LAK on r2SCAN geometries gives an O atom (bonded to 1 In, 2 Ga and 1 Zn; 2.77 Å from the defect) at an O vacancy holding one H (charge -1; as H on metal; the missing O was bonded to 3 In; nearest metals In at 1.6 Å, In at 2.1 Å, In at 2.2 Å, Ga at 2.9 Å and Ga at 3.5 Å) in amorphous InGaZnO4 (cooled at 3 K/ps) (remark: such values missed their lab check; a learned potential made the glass; metals trap two of the electrons, and in HSE06 such forms are almost never as stable as charge +1) an electric quadrupole coupling constant C_Q of the O-17 nucleus of 4.73 MHz.